1. reaction of Si(NH2)2F-NHSiH3 (SiN cluster model) with liquid water to break the Si-N bond, associative pathway in pure water, 2 extra explicit H2O: r2SCAN-D4/SMD//B3LYP-D4 (remark: this method missed its lab check; in ωB97M-V/SMD it lies below a neighboring minimum, so is no barrier from that side) free energy of the H-transfer transition state TS3 relative to the isolated reactants at 25 °C 9.5 kJ mol⁻¹, G_rel of the 4th TS (H transfer, 25 °C, zero at separated reactants) 9.5 kJ mol⁻¹
2. Si–N bond cleavage in Si(NH2)2F-N(SiH3)2 (silicon nitride cluster model) via acid hydrolysis with aqueous H3O⁺, 3 additional explicit H₂O, etchant at 1 mol L⁻¹, associative reaction path: ωB97M-V/SMD//B3LYP-D4 (remark: this method missed its lab check; in ωB97M-V/SMD it lies below a neighboring minimum, so is no barrier from that side) TS3 Gibbs energy vs. free reactants (2 H transfers, 25 °C) -0.6 kJ mol⁻¹